DFT results

Within r²SCAN, La3N4H3 (P2/m) is found to have a density of 5.29 g/cm³, an energy above competing phases of 19 meV/atom and a cohesive energy of 4.87 eV/atom. ScHfRe3Al (R3m) was studied in r²SCAN, where its mean energy of a set of vacancies equals 3.34 eV. Within r²SCAN, MgAgAs-type DyPdSb (elements: metals) (remark: another defect is cheaper) is found to have an energy of the cheapest swap of two unlike atoms of 6.85 eV. A (001) slab of Li3Ag2AuGa4Al2O12 (Cmcm) was studied in r²SCAN (remark: may be polar), where its surface energy equals 2.27 J/m². The (01-11) surface of CsLa2SbS2 (P-3m1) was studied in r²SCAN+rVV10, where its surface energy equals 0.62 J/m². Within r²SCAN, ZrVNi4 (F-43m) is found to have a bulk modulus of 188 GPa. Within r²SCAN, K2ZnTe2 (Ibam) is found to have a density of 3.71 g/cm³, an energy above competing phases of -51 meV/atom and a cohesive energy of 2.59 eV/atom. TiO2 (C2/m) was studied in r²SCAN, where its formation energy equals -3.28 eV per atom. In the lab, TiO2 (phase not stated) shows a formation enthalpy of -944.7 kJ/mol, or -3.264 eV/atom (298 K). Within r²SCAN, the (011) surface of Ba16PbPt7O24 (Amm2) (remark: may be polar) is found to have a surface energy of 0.72 J/m². Within r²SCAN+rVV10, ZnGa2TeSe3 (P1) is found to have a density of 5.33 g/cm³, an energy above competing phases of 13 meV/atom and a cohesive energy of 3.29 eV/atom. Within r²SCAN, Ni9Pt (P4/mmm) is found to have a calculated band gap of 0.00 eV. Na2CaAl2SiO4(PO4)2 (Ibca) was studied in r²SCAN, where its shear modulus equals 94 GPa and its Young's modulus equals 234 GPa. GdLuScH3O3 (Imm2) was studied in r²SCAN, where its largest atomic moment equals 6.82 μB, its magnetisation equals 0.00 T and its lead of parallel spins over the best other order equals -3 meV per magnetic atom. rhombohedral lanthanum tungsten nitride was studied in r²SCAN, where its density equals 9.34 g/cm³, its energy above competing phases equals -93 meV/atom and its cohesive energy equals 6.47 eV/atom. Within r²SCAN, Pt2Nb14N13 (R3m) is found to have a net magnetic moment of 0.00 μB per atom. NaMg6AlGe3O13(OH)F (P-1) was studied in r²SCAN, where its volume equals 11.0 Å³ per atom. Within r²SCAN+rVV10, stannic selenite (P-3) is found to have a formation energy of -1.14 eV per atom. TiV2C2 (R-3m) was studied in LDA, where its formation energy equals -0.70 eV per atom. Within r²SCAN, Sr2BiFeSb2O12 (P312) is found to have a net magnetic moment of 0.00 μB per atom. Au2Ti7N6 (P-3m1) was studied in PBEsol, where its formation energy equals -1.62 eV per atom. The (110) surface of Ca2Sc3HfO8 (Pmn21) was studied in r²SCAN, where its surface energy equals 1.16 J/m². Within r²SCAN+rVV10, Mg8MoCd8Sn15As32 (P-4) is found to have a shear modulus of 24 GPa and a Young's modulus of 64 GPa. BaCaZnGa2SnO8 (Pc) was studied in HSE06, where its calculated band gap equals 3.94 eV. Within LDA, Ir2Sn4GeSi (P21) is found to have a density of 10.04 g/cm³, an energy above competing phases of 87 meV/atom and a states at Fermi level of 0.38 per eV per atom. A (0001) slab of Hf2GeTe2 (P63/mmc) was studied in r²SCAN+D4, where its work function equals 4.86 eV. Within r²SCAN+rVV10, a (001) slab of CsAl3Sb2Te2 (I-4m2) is found to have a semilocal ionisation energy of 1.73 eV and a semilocal electron affinity of 0.26 eV. Within r²SCAN, CuAlGe2P4 (Pc) is found to have a shear modulus of 57 GPa and a Young's modulus of 142 GPa. Hg3Cd4O6(OH)Cl (P21/c) was studied in r²SCAN+rVV10, where its density equals 8.07 g/cm³, its energy above competing phases equals 11 meV/atom and its cohesive energy equals 2.94 eV/atom. Within HSE06, SrTiSiO5 (P21/c) is found to have a formation energy of -3.16 eV per atom. A (110) slab of copper tantalum telluride (P-43m) was studied in r²SCAN+rVV10, where its surface energy equals 0.70 J/m². ThOs2Si (Cmcm) was studied in r²SCAN+rVV10, where its formation energy equals -0.59 eV per atom. Ni11Mn2O13 (P-1) was studied in r²SCAN+U, where its bulk modulus equals 203 GPa.